Ir(111) with one fcc-bound O atom per four top-layer Ir atoms (2×2 periodicity), Cl atom (bonded to Hf, and to Ir of the surface; one of 2 alike) of intact adsorbed HfCl4, at a coverage of 0.98/nm² / r²SCAN ΔSCF on r²SCAN+rVV10 geometries (remark: not checked against measurements) / core-level Cl 2p3/2 binding-energy shift (relative to Cl bonded to Hf in gaseous HfCl4, after adding the adsorbate-free surface's work function) -2.14 eV / initial-state part of the Cl 2p3/2 shift (relative to Cl bonded to Hf in gaseous HfCl4, after adding the adsorbate-free surface's work function) 0.49 eV / final-state (screening) part of the Cl 2p3/2 shift (relative to Cl bonded to Hf in gaseous HfCl4, after adding the adsorbate-free surface's work function) -2.63 eV
Ru(0001), with a quarter layer of O in hcp hollows (2×2), Cl atom (bonded to B, and to Ru of the surface) of intact adsorbed BCl3, coverage 0.99 per nm² / r²SCAN ΔSCF on r²SCAN+rVV10 geometries (remark: not checked against measurements; at best metastable, as a reacted form is lower) / core-level Cl 2p3/2 binding-energy shift (relative to Cl bonded to B in gaseous BCl3, after adding the adsorbate-free surface's work function) -2.72 eV / initial-state part of the Cl 2p3/2 shift (relative to Cl bonded to B in gaseous BCl3, after adding the adsorbate-free surface's work function) 0.32 eV / final-state (screening) part of the Cl 2p3/2 shift (relative to Cl bonded to B in gaseous BCl3, after adding the adsorbate-free surface's work function) -3.04 eV
amorphous SiO2 with 4.1 OH groups/nm², Cl atom (in BCl; bonded to B) of the adsorbed product of the step O-H* + O-BCl2* → (O)2BCl* + HCl (earlier: BCl3 binds at O-H and loses Cl as HCl), at a coverage of 0.69/nm² / HSE06 ΔSCF on r²SCAN+rVV10 geometries (remark: not checked against measurements; one small patch, and a learned potential made the glass; the surface is metastable, as it has a lower form; the product may have lower forms) / core-level Cl 2p3/2 binding-energy shift (relative to Cl bonded to B in gaseous BCl3) -1.07 eV
bare Mo(110) slab, Cl atom (in ClMoO2; bonded to Mo) of reacted MoO2Cl2 (split into ClMo (on Mo), 2 × O (on Mo) and Cl (on Mo)), at a coverage of 0.89/nm² / r²SCAN ΔSCF on r²SCAN+rVV10 geometries (remark: not checked against measurements; other products may be lower; a charge-transfer final state, so the main line may lie higher) / core-level Cl 2p3/2 binding-energy shift (relative to Cl bonded to Mo in gaseous MoO2Cl2, after adding the adsorbate-free surface's work function) -4.15 eV / final-state (screening) part of the Cl 2p3/2 shift (relative to Cl bonded to Mo in gaseous MoO2Cl2, after adding the adsorbate-free surface's work function) -2.36 eV
hydroxylated m-HfO2(-111) with terminal and bridging OH coverages of 2.3 and 2.3 nm⁻², Cl atom (in Cl3Zr; bonded to Zr, and to Hf of the surface; one of 2 alike) of reacted ZrCl4 (split into Cl3Zr (on Hf and O) and Cl (on Hf)), at a coverage of 0.76/nm² / PBEsol ΔSCF on r²SCAN+rVV10 geometries (remark: not checked against measurements; other products may be lower) / core-level Cl 2p3/2 binding-energy shift (relative to Cl bonded to Zr in gaseous ZrCl4) -2.22 eV
amorphous InGaZnO4 with 6.9 OH groups/nm², Cl atom (bonded to B, and to Zn of the surface) of intact adsorbed BCl3, at a coverage of 0.86/nm² / r²SCAN ΔSCF on r²SCAN+rVV10 geometries (remark: not checked against measurements; one small patch, and a learned potential made the glass; the surface is metastable, as it has a lower form; a bond of the surface opens) / core-level Cl 2p3/2 binding-energy shift (relative to Cl bonded to B in gaseous BCl3) -2.88 eV / initial-state part of the Cl 2p3/2 shift (relative to Cl bonded to B in gaseous BCl3) -1.00 eV / final-state (screening) part of the Cl 2p3/2 shift (relative to Cl bonded to B in gaseous BCl3) -1.88 eV
(111)-oriented CoSi2 with a bare surface ending in the atomic planes Si, Co, Si, Cl atom (bonded to Ti, and to Si of the surface; one of 2 alike) of intact adsorbed TiCl4, at a coverage of 0.91/nm² / PBEsol ΔSCF on r²SCAN+rVV10 geometries (remark: not checked against measurements; at best metastable, as a reacted form is lower) / core-level Cl 2p3/2 binding-energy shift (relative to Cl bonded to Ti in gaseous TiCl4, after adding the adsorbate-free surface's work function) -2.01 eV
bare α-Al2O3(0001), Cl atom (bonded to Al, and to Al of the surface) of intact adsorbed AlMe2Cl, coverage 0.73 per nm² / r²SCAN ΔSCF on r²SCAN+rVV10 geometries (remark: not checked against measurements) / core-level Cl 2p3/2 binding-energy shift (relative to Cl bonded to Al in gaseous AlMe2Cl) -0.45 eV / initial-state part of the Cl 2p3/2 shift (relative to Cl bonded to Al in gaseous AlMe2Cl) 0.64 eV / final-state (screening) part of the Cl 2p3/2 shift (relative to Cl bonded to Al in gaseous AlMe2Cl) -1.09 eV
Si(111) surface with each topmost Si atom capped by one OH, Cl atom (in ClMoO2; bonded to Mo) of the adsorbed product of the step O-H* + MoO2Cl2 → O-MoO2Cl* + HCl, at a coverage of 0.87/nm² / r²SCAN ΔSCF on r²SCAN+rVV10 geometries (remark: not checked against measurements; an idealized termination; the product may have lower forms; less sure, as electrons probably drifted into a level that the hole pulls down) / core-level Cl 2p3/2 binding-energy shift (relative to Cl bonded to Mo in gaseous MoO2Cl2) -2.46 eV / final-state (screening) part of the Cl 2p3/2 shift (relative to Cl bonded to Mo in gaseous MoO2Cl2) -1.81 eV
bare Cu(111) slab, Cl atom (in Cl3MoO; bonded to Mo, and to 2 Cu of the surface) of reacted MoOCl4 (split into Cl3MoO (on Cu) and Cl (on Cu)), at a coverage of 1.14/nm² / RPBE ΔSCF on r²SCAN+rVV10 geometries (remark: not checked against measurements; other products may be lower) / core-level Cl 2p3/2 binding-energy shift (relative to Cl bonded to Mo in gaseous MoOCl4, after adding the adsorbate-free surface's work function) -2.60 eV
bare RuAl(110), Cl atom (bonded to Al, and to Ru of the surface) of intact adsorbed AlMe2Cl, coverage 1.00 per nm² / RPBE ΔSCF on r²SCAN+rVV10 geometries (remark: not checked against measurements; at best metastable, as a reacted form is lower) / core-level Cl 2p3/2 binding-energy shift (relative to Cl bonded to Al in gaseous AlMe2Cl, after adding the adsorbate-free surface's work function) -1.93 eV
clean NiSi(010) surface (indexed in Pnma with b as the shortest axis), Cl atom (bonded to Si, and to Ni of the surface) of intact adsorbed SiH3Cl, at a coverage of 0.89/nm² / RPBE ΔSCF on r²SCAN+rVV10 geometries (remark: not checked against measurements; the thin slab distorts; the surface is metastable, as it has a lower form; partly dissociated, with a bond stretched by over 18%; at best metastable, as a reacted form is lower) / core-level Cl 2p3/2 binding-energy shift (relative to Cl bonded to Si in gaseous SiH3Cl, after adding the adsorbate-free surface's work function) -3.54 eV